First-principles data

Ag2CoGeO4 (Pc) by PBE+U => E_form -1.23 eV per atom
Ca₃PbF₈ (Cmmm) by PBE => E_form -3.50 eV per atom
MoW₃S₆Se₂ (Cm) by PBE+D3(BJ) => E_form -0.87 eV per atom
SbB₇N₈ (Amm2) by PET-MAD-S 1.6 (machine-learned potential) (remark: doubtful: it includes the strain energy of another functional's geometry) => E_form -0.73 eV per atom
tungsten(V) oxide (Cmmm) by LDA => E_form -2.55 eV per atom; vs experiment: W2O5 (phase not stated): formation enthalpy = -337.9 kcal/mol (298 K)
In₃GaSe₃S (P3m1) by PBE+D3(BJ) => E_form -0.52 eV per atom
KLiTa2O6 (R3) by rSCAN (remark: doubtful: it includes the strain energy of another functional's geometry) => E_form -2.86 eV per atom
TiMoN2 (P-3m1) by PBE => E_form -0.96 eV per atom
In₆PAs₅ (P3m1) by LDA => E_form -0.20 eV per atom
Ta₄CN₃ (Cmmm) by BLYP (remark: doubtful: it includes the strain energy of another functional's geometry) => E_form -0.70 eV per atom
Ga2B2N3P (Pmm2) by rSCAN (remark: doubtful: it includes the strain energy of another functional's geometry) => E_form 0.03 eV per atom
CsCu2I3 (Cmcm) by SevenNet-0+D3(BJ) (machine-learned potential) (remark: doubtful: it relaxed to a cell whose proportions differ from the given one's by over 8%) => E_form -0.83 eV per atom
Ga₂SeS, 2D sheet by PBE => E_form -0.62 eV per atom
Cd₂Hg₂ZnTe₅ (Imm2) by PET-OMat-S (machine-learned potential) => E_form -0.33 eV per atom
Cr2CoPb (Fm-3m) by SevenNet-l3i5 (machine-learned potential) => E_form 0.61 eV per atom
AgCu₂Sn (R3m) by PBE (remark: doubtful: it includes the strain energy of another functional's geometry) => E_form 0.10 eV per atom